{"compound": "splitting of Ru(PF3)5* into Ru(PF3)4* and PF3* on the (0001) face of ruthenium with preadsorbed iodine at 2.5 × 10¹⁴ cm⁻²", "system": "supercell area of 1.59 nm²", "method": "harmonic transition-state theory on r2SCAN+rVV10//rev-vdW-DF2", "remark": "the same calculation in rev-vdW-DF2 missed its lab check on clean surfaces' barriers; an adsorbed state may be short-lived; the layer rearranges into a lower form than its reference; the layer has a lower arrangement that the search missed; the search may have missed a lower arrangement of the layer; the saddle is mainly another motion than the bond's breaking; further bonds break past the saddle", "lg(k_rev/s⁻¹) at 300 °C, site-normalised, unit coverages": -21.7}